Computed values

With r2SCAN, we obtain for SmBiTe (P4/nmm, tetragonal) a V/N of 30.9 A^3/atom.
Calculations on Sc3As2S (Immm, orthorhombic) with r2SCAN+rVV10 yield a V/N of 19.4 A^3/atom.
Calculations on GeBr2Cl2 (F-43m, cubic) with r2SCAN+D4 yield a V/N of 33.8 A^3/atom.
Calculations on Zr3TiNb4O12N4 (P1, triclinic) with HSE06 yield a V/N of 10.9 A^3/atom.
With r2SCAN, we obtain for CuGa (R3) a V/N of 13.6 A^3/atom.
Calculations on Li4Cu8GeSi3 (Pm-3m) with r2SCAN yield a V/N of 11.8 A^3/atom.
With r2SCANh, we obtain for YAgO2 (R-3m) a V/N of 16.4 A^3/atom.
Calculations on SiTe2O8 (P2/c, monoclinic) with HSE06 yield a V/N of 12.9 A^3/atom.